According to r²SCAN, Na$_{2}$TlIrF$_{8}$ (Cmmm) has an electron mass (along a) of 0.88 m_e, an electron mass (along b) of 2.2 m_e and an electron mass (along c) of 13 m_e. At the r2SCAN+rVV10 level, Rb$_{2}$CdCl$_{2}$F$_{2}$ (I4/mmm) shows an electron mass (in the ab plane) of 0.55 m_e and an electron mass (along c) of 0.40 m_e. According to r²SCAN, KCON5 (P21/c) has an electron mass (normal to the bc plane) of 3.3 m_e, an electron mass (along c) of 28 m_e and an electron mass (along b) of 31 m_e. According to r2SCAN+U, V$_{5}$O$_{12}$ (P1) has an electron mass (at 12° from [110]) of 2.8 m_e, an electron mass (at 10° from [1−1−1]) of 3.7 m_e and an electron mass (at 3° from [1−11]) of 12 m_e. At the r2SCAN+rVV10 level, Ba$_{3}$TaP$_{3}$O (Pnma) shows an electron mass (along a) of 0.64 m_e, an electron mass (along b) of 0.98 m_e and an electron mass (along c) of 1.8 m_e. At the r2SCAN+rVV10 level, C$_{6}$H$_{6}$AgNO$_{3}$S (P2$_{1}$/c) shows an electron mass (at 12° from c) of 1.3 m_e, an electron mass (along b) of 1.7 m_e and an electron mass (at 12° from the normal to the bc plane) of 8.3 m_e. At the r2SCAN+rVV10 level, Al$_{2}$TeSe$_{2}$ (I4$_{1}$md) shows an electron mass (in the ab plane) of 0.41 m_e and an electron mass (along c) of 0.53 m_e. According to r2SCAN+rVV10, C$_{11}$H$_{6}$N$_{2}$O (P2$_{1}$/c) has an electron mass (along b) of 1.5 m_e and an electron mass (along a) of 14 m_e. According to r2SCAN+rVV10, Na$_{3}$DyI$_{6}$ (C2) has an electron mass (at 11° from the normal to the bc plane) of 1.2 m_e, an electron mass (at 11° from c) of 1.5 m_e and an electron mass (along b) of 1.6 m_e. According to r²SCAN, PbTeO$_{4}$ (C2/c) has an electron mass (at 17° from c) of 0.98 m_e, an electron mass (along b) of 1.0 m_e and an electron mass (at 17° from the normal to the bc plane) of 3.5 m_e. According to r2SCAN+rVV10, C$_{9}$H$_{4}$Br$_{3}$N (P2$_{1}$/c) has an electron mass (along a) of 3.2 m_e. According to r2SCAN+U+rVV10, Cs$_{2}$PbFeBr$_{6}$ (Immm) has an electron mass (along a) of 1.2 m_e, an electron mass (along c) of 1.7 m_e and an electron mass (along b) of 2.0 m_e. At the r²SCAN level, Li$_{4}$AlRh$_{3}$O$_{8}$ (R$\bar{3}$m) shows an electron mass (in the ab plane) of 0.96 m_e and an electron mass (along c) of 2.4 m_e. At the r²SCAN level, ordered PbZr$_{0.75}$Ti$_{0.25}$O$_{3}$ (Pm) shows an electron mass (along c) of 0.86 m_e, an electron mass (along b) of 4.8 m_e and an electron mass (along a) of 16 m_e. At the r2SCAN+rVV10 level, C$_{20}$H$_{22}$CuO$_{4}$ (P$\bar{1}$) shows an electron mass (at 4° from [1−10]) of 32 m_e. According to r²SCAN, BaSnF6 (R-3) has an electron mass (in the ab plane) of 0.67 m_e and an electron mass (along c) of 0.65 m_e. At the r²SCAN level, FrCuF3 (I4/mcm) shows an electron mass (in the ab plane) of 9.7 m_e and an electron mass (along c) of 1.8 m_e. According to r2SCAN+rVV10, CsKEu2I6 (Amm2) has an electron mass (along a) of 0.41 m_e, an electron mass (along b) of 0.48 m_e and an electron mass (along c) of 2.2 m_e. According to r²SCAN, RhPS (Pca2$_{1}$) has an electron mass (along c) of 0.45 m_e, an electron mass (along a) of 0.56 m_e and an electron mass (along b) of 1.1 m_e. At the r²SCAN level, CaAl2Si6O16·5H2O (P21) shows an electron mass (at 6° from the normal to the bc plane) of 0.53 m_e and an electron mass (across that direction) of 0.52 m_e. At the r²SCAN level, ordered Mg$_{0.5}$Zn$_{0.5}$O (Pmc2$_{1}$) shows an electron mass (along a) of 0.30 m_e, an electron mass (along c) of 0.31 m_e and an electron mass (along b) of 0.32 m_e. According to r2SCAN+rVV10, AcMgSnBr (R$\bar{3}$m) has an electron mass (in the ab plane) of 0.42 m_e and an electron mass (along c) of 1.0 m_e. At the r2SCAN+U level, AgNi$_{2}$TeO$_{6}$ (P1) shows an electron mass (along [110]) of 0.99 m_e, an electron mass (at 15° from c) of 3.0 m_e and an electron mass (at 28° from [1−10]) of 8.5 m_e. At the r²SCAN level, Cr$_{4}$O$_{2}$SeS (Pm) shows an electron mass (at 14° from a) of 0.80 m_e, an electron mass (along b) of 2.6 m_e and an electron mass (at 14° from the normal to the ab plane) of 2.7 m_e.